Calculated properties

With r²SCAN, we obtain for Sc<sub>6</sub>Si<sub>2</sub>BiSe<sub>3</sub> (space group C2/m) a colour parameter L* of 69, an a* coordinate in CIELAB color space of 3, a b* value of 1 and a chroma C* of 3. With r²SCAN, we obtain for Ta<sub>10</sub>Ge<sub>6</sub>B (space group P-31m) a colour parameter L* of 78, an a* coordinate in CIELAB color space of -1, a b* value of 7 and a chroma C* of 7. With r²SCAN, we obtain for Sr8Cu3In4N5 (space group Immm) a colour parameter L* of 72, an a* coordinate in CIELAB color space of 1, a b* value of -1 and a chroma C* of 2. With r²SCAN, we obtain for CuLaSbO (space group P4/nmm) a colour parameter L* of 55, an a* coordinate in CIELAB color space of -3, a b* value of -18 and a chroma C* of 18. Calculations on NiYSi (space group Pnma) with r²SCAN yield a colour parameter L* of 73, an a* coordinate in CIELAB color space of 2, a b* value of 5 and a chroma C* of 6. With r²SCAN, we obtain for Pt<sub>5</sub>Pd<sub>4</sub>Co (space group P4/mmm) a colour parameter L* of 88, an a* coordinate in CIELAB color space of 1, a b* value of 4 and a chroma C* of 4. Calculations on Bi<sub>4</sub>PdNi<sub>2</sub> (space group C2/m) with r²SCAN yield a colour parameter L* of 82, an a* coordinate in CIELAB color space of 2, a b* value of 3 and a chroma C* of 4. Calculations on Zn<sub>5</sub>CuNi (space group P4/mmm) with r²SCAN yield a colour parameter L* of 81, an a* coordinate in CIELAB color space of 10, a b* value of 1 and a chroma C* of 10. With r²SCAN, we obtain for La3Mg3Ni2 (space group C2/m) a colour parameter L* of 80, an a* coordinate in CIELAB color space of -1, a b* value of 5 and a chroma C* of 5. Calculations on V<sub>2</sub>YGe<sub>2</sub> (space group I4/mmm) with r²SCAN yield a colour parameter L* of 77, an a* coordinate in CIELAB color space of 0.00, a b* value of 5 and a chroma C* of 5. Calculations on Cu<sub>2</sub>MgCaGe<sub>2</sub> (space group P-3m1) with r²SCAN yield a colour parameter L* of 66, an a* coordinate in CIELAB color space of -1, a b* value of -7 and a chroma C* of 7. With r²SCAN, we obtain for Ir<sub>2</sub>Ni<sub>4</sub>Sr<sub>3</sub>As<sub>6</sub> (space group Immm) a colour parameter L* of 72, an a* coordinate in CIELAB color space of 0.00, a b* value of 11 and a chroma C* of 11.